First-principles data

Crystal, Case, Functional, Remark, Result
the reaction Rh(hfac)(CO)2* → Rh(hfac)(CO)* + CO* on Rh(111) precovered with 23.5 B per nm², "1.57 nm² cell, hfac: hexafluoroacetylacetonate", r2SCAN+rVV10//rev-vdW-DF2, "the same calculation in rev-vdW-DF2 missed its lab check on clean surfaces' barriers; the layer has a lower arrangement that the search missed; the barrier may be too high, as the path starts above the reactants' lowest state; the surface itself rearranges; the search may have missed a lower arrangement of the layer; the slab's lower magnetic state isn't used", "E_TS relative to the gas-phase reactant -3.14 eV; transition-state destabilisation relative to the clean surface, both energies referenced to the gas (positive = less stable) 0.68 eV"
elementary step Si₂H₆* → SiH₃SiH₂* + H* on I-covered Mo(110) with 6.2 preadsorbed I atoms per nm², lateral cell area: 1.12 nm², r2SCAN+rVV10//rev-vdW-DF2, the same calculation in rev-vdW-DF2 missed its lab check on clean surfaces' barriers; any barrier to entering the layer is left out; the saddle is mainly another motion than the bond's breaking; a reactant or product has no intact minimum, E_TS relative to the gas-phase reactant -0.25 eV
the reaction HCOOH* → HCOO* + H* on Ir(111) precovered with 1.9 (EtCp) per nm², 1.61 nm² cell, RPBE//rev-vdW-DF2, any barrier to entering the layer is left out, E_TS relative to the gas-phase reactant 0.55 eV
reaction Ru(EtCp)2* → Ru(EtCp)* + (EtCp)* on Ru(10-15) precovered with 5.9 NH per nm², lateral cell area: 1.69 nm², RPBE//rev-vdW-DF2, "the barrier may be too high, as the path starts above the reactants' lowest state; the layer rearranges into a higher form than its reference, and a lower one may exist; the search may have missed a lower arrangement of the layer", "E_TS relative to the gas-phase reactant 2.18 eV; transition-state destabilisation relative to the clean surface, both energies referenced to the gas (positive = less stable) 1.89 eV"
elementary step AlCl₃* → AlCl₂* + Cl* over Al/Sc-terminated Al₃Sc(111) with 16.4 Al adatoms per nm², lateral cell area: 1.16 nm², RPBE//rev-vdW-DF2, the surface itself rearranges; further bonds break past the saddle, "E_TS relative to the gas-phase reactant -0.57 eV; transition-state destabilisation relative to the clean surface, both energies referenced to the gas (positive = less stable) 0.21 eV"
reaction CoCp(CO)2* → CoCp(CO)* + CO* on Si-terminated CoSi2(111) precovered with 6.1 Co per nm², lateral cell area: 1.49 nm², optB88-vdW//rev-vdW-DF2, the same calculation in rev-vdW-DF2 missed its lab check on clean surfaces' barriers, "E_TS relative to the gas-phase reactant -2.87 eV; transition-state destabilisation relative to the clean surface, both energies referenced to the gas (positive = less stable) -2.43 eV"
Si₃H₈* → SiH₃SiH₂* + SiH₃* step on Si-terminated C54 TiSi₂(111) at an I pre-coverage of 5.9 nm⁻², lateral cell area: 1.36 nm², optB88-vdW//rev-vdW-DF2, "the same calculation in rev-vdW-DF2 missed its lab check on clean surfaces' barriers; the layer has a lower arrangement that the search missed; the layer rearranges into a higher form than its reference, and a lower one may exist", E_TS relative to the gas-phase reactant 0.89 eV
the reaction Cu(dmap)2* → Cu(CH3N(CH2)CH2CH(CH3)O)(dmap)* + H* on Al/Cu-terminated θ-CuAl2(101), dmap: 1-dimethylamino-2-propoxide, optB88-vdW//rev-vdW-DF2, the same calculation in rev-vdW-DF2 missed its lab check; it probably has a faster way to split, E_TS relative to the gas-phase reactant -2.27 eV
splitting of surface-bound SiHCl₃ into adsorbed SiHCl₂ and one chlorine adatom on the silicon-terminated (112) face of tetragonal MoSi₂ precovered with 12.1 oxygen atoms per square nanometer, lateral cell area: 1.24 nm², r2SCAN+rVV10//rev-vdW-DF2, "the same calculation in rev-vdW-DF2 missed its lab check on clean surfaces' barriers; the layer has a lower arrangement that the search missed; the surface itself rearranges; may include a further rebuilding of the surface; the barrier may be too low, as DFT didn't follow the whole path", E_TS relative to the gas-phase reactant 0.83 eV
H loss from SiH₃N(CH₃)₂* to give SiH₂N(CH₃)₂* and H* on the Si-terminated (10-12) facet of TaSi₂ already carrying 7.9 Cl adatoms per nm², lateral cell area: 1.53 nm², r2SCAN+rVV10//rev-vdW-DF2, "the same calculation in rev-vdW-DF2 missed its lab check on clean surfaces' barriers; the layer has a lower arrangement that the search missed; the surface itself rearranges; the layer rearranges into a higher form than its reference, and a lower one may exist; may include a further rebuilding of the surface; any barrier to entering the layer is left out", E_TS relative to the gas-phase reactant -0.53 eV
Rh(CH₂CHCH₂)(CO)₂* → Rh(CH₂CHCH)(CO)₂* + H* on Al/Rh-terminated RhAl(110) with 4.0 preadsorbed C₂H₅ per nm², lateral cell area: 1.01 nm², rev-vdW-DF2, "this method missed its lab check on clean surfaces' barriers; the barrier may be too high, as the path starts above the reactants' lowest state; the layer rearranges into a higher form than its reference, and a lower one may exist", "E_TS relative to the gas-phase reactant -0.85 eV; transition-state destabilisation relative to the clean surface, both energies referenced to the gas (positive = less stable) 1.02 eV"
the reaction CH4* → CH3* + H* on Ru/Si-terminated CsCl-type RuSi(110) precovered with 8.2 CH3 per nm², 0.97 nm² cell, rev-vdW-DF2, "this method missed its lab check on clean surfaces' barriers; the barrier may be too high, as the path starts above the reactants' lowest state; the surface itself rearranges; the layer rearranges into a higher form than its reference, and a lower one may exist", "E_TS relative to the gas-phase reactant 1.85 eV; transition-state destabilisation relative to the clean surface, both energies referenced to the gas (positive = less stable) 0.97 eV"
the reaction AlCl3* → AlCl2* + Cl* on Al/Ni-terminated NiAl(110) precovered with 22.4 Ni per nm², 0.94 nm² cell, rev-vdW-DF2, this method missed its lab check on clean surfaces' barriers, "E_TS relative to the gas-phase reactant -2.47 eV; transition-state destabilisation relative to the clean surface, both energies referenced to the gas (positive = less stable) -1.13 eV"